{"formula": "Mg8Ga", "sg": "I4/mmm", "case": "(001) surface, 8.8 Å film", "xc": "r2SCAN+D3(BJ)", "WF [eV]": 3.68}
{"formula": "TaNbMoMn(110)", "sg": "P4mm", "case": "13.2 Å slab", "xc": "HSE06", "remark": "doubtful: the cells may be in different spin or electronic states, so their differences needn't come from the stated change", "WF [eV]": 4.59}
{"formula": "Mg6AuZn(100)", "sg": "I4/mmm", "case": "4.6 Å slab", "xc": "HSE06", "remark": "doubtful", "WF [eV]": 3.78}
{"formula": "hexagonal vanadium diboride(10-11)", "case": "3.9 Å slab", "xc": "r2SCAN", "WF [eV]": 4.84, "expt.": "VB2 (P6/mmm): work function = 4.03 eV (298 K)"}
{"formula": "SrPtIn", "sg": "P-62m", "case": "(10-10) surface, 19.7 Å film", "xc": "LDA", "WF [eV]": 2.12}
{"formula": "Sc5PdGa4(110)", "sg": "P4/mmm", "case": "7.0 Å slab", "xc": "WC", "WF [eV]": 3.62}
{"formula": "AgCuNiSn(10-10)", "sg": "R-3m", "case": "3.8 Å slab", "xc": "HSE06", "WF [eV]": 3.93}
{"formula": "BaAg3Sn(100)", "sg": "I4mm", "case": "5.0 Å slab", "xc": "r2SCAN", "WF [eV]": 3.26}
{"formula": "Zr6N5O(010)", "sg": "C2/m", "case": "4.8 Å slab", "xc": "BLYP", "WF [eV]": 2.73}
{"formula": "Ta4W3Mo4", "sg": "C2/m", "case": "(110) surface, 8.9 Å film", "xc": "r2SCAN", "WF [eV]": 4.51}
{"formula": "LaYNiCu(010)", "sg": "Amm2", "case": "7.5 Å slab", "xc": "TASK", "WF [eV]": 2.51}
{"formula": "TiRuRhZn", "case": "(110) film, about 8 Å thick", "xc": "vdW-DF-cx", "WF [eV]": 4.28}
{"formula": "Ba3O2", "sg": "I41md", "case": "(110) surface, 10.9 Å film", "xc": "r2SCAN", "WF [eV]": 2.02}
{"formula": "MgTaGe", "case": "thin film exposing the (001) face, ~14 Å thick, indexed on the ordered crystal's axes, outermost Mg replaced by Cd", "xc": "optB88-vdW", "WF [eV]": 4.58}
{"formula": "Ir3Si", "case": "(101) film, about 11 Å thick, with Ru for the outermost Ir", "xc": "HSE06", "WF [eV]": 4.95}
{"formula": "Sc6AgTe2(10-10)", "sg": "P-62m", "case": "6.7 Å slab", "xc": "HSE06", "WF [eV]": 3.18}
{"formula": "Mg2LaZn2", "case": "thin film exposing the (100) face, ~9 Å thick, indexed on the ordered crystal's axes, outermost La replaced by Y", "xc": "r2SCAN", "WF [eV]": 3.55}
{"formula": "V5Cr4", "sg": "I4/mmm", "case": "(110) surface, 12.3 Å film", "xc": "HSE06", "WF [eV]": 4.99}
{"formula": "columbium (Nb)", "case": "thin film exposing the (111) face, approximately 11 Å thick", "xc": "TASK", "WF [eV]": 3.78}
{"formula": "SnReS4", "sg": "Pmma", "case": "freestanding sheet, 2 ML", "xc": "r2SCAN+rVV10", "WF [eV]": 3.49}
{"formula": "Al5Se8", "sg": "F-43m", "case": "(001) surface, 5.2 Å film", "xc": "PBEsol", "WF [eV]": 5.73}
{"formula": "AgCu2Al(100)", "sg": "Pmmn", "case": "12.9 Å slab", "xc": "HISS", "WF [eV]": 4.84}
{"formula": "Sc4AgZn", "sg": "P4/mmm", "case": "(110) surface, 4.6 Å film", "xc": "LDA", "WF [eV]": 3.40}
{"formula": "CaRuGa2(001)", "sg": "Pnma", "case": "8.8 Å slab", "xc": "PBEsol", "WF [eV]": 3.26}